Calculated properties

At the r2SCAN+rVV10 level, a free-standing (101) slab of tetragonal (P42/nmc) ZrO2 with 5 cation layers (hkl in the 3.6 × 3.6 × 5.2 Å cell setting, O → 2 F substitution at a coverage of 4 per 45 Å² on each surface) (remark: not checked against measurements; it may have no barrier to the lower form; only metastable) shows a change from the bulk in the spacing between cation layers 1 and 2 (counted from the surface, mean of both faces) of 9.4 % and a change from the bulk in the spacing between cation layers 2 and 3 (counted from the surface, mean of both faces) of 1.7 %.

According to r2SCAN+rVV10, a freestanding nanosheet of polar Pmn2_1-phase HfO2 with (101) faces and 2 cation layers (3.4 × 5.1 × 3.8 Å cell setting, bare surfaces identified by the as-cleaved polarization direction) (remark: this method missed its lab check; the film left that phase as it relaxed, and what it became depends on the search) has a change from the bulk in the spacing between cation layers 1 and 2 (counted from the polarization's positive face) of 8.3 %.

At the r2SCAN+rVV10 level, a free-standing (101) film of 12 cation layers cut from polar orthorhombic (Pca21) Hf0.5Zr0.5O2 (polar axis c, Hf and Zr in alternate planes, with 1 × (F⁻ added on the positive face and O replaced by F on the negative face) per 37 Å² cell) (remark: not checked against measurements) shows a change from the bulk in the spacing between cation layers 1 and 2 (counted from the polarization's positive face) of -8.4 %, a change from the bulk in the spacing between cation layers 2 and 3 (counted from the polarization's positive face) of 0.5 %, a change from the bulk in the spacing between cation layers 3 and 4 (counted from the polarization's positive face) of 0.4 %, a change from the bulk in the spacing between cation layers 4 and 5 (counted from the polarization's positive face) of -0.3 %, a change from the bulk in the spacing between cation layers 5 and 6 (counted from the polarization's positive face) of -0.5 % and a change from the bulk in the spacing between cation layers 6 and 7 (counted from the polarization's positive face) of 0.0 %.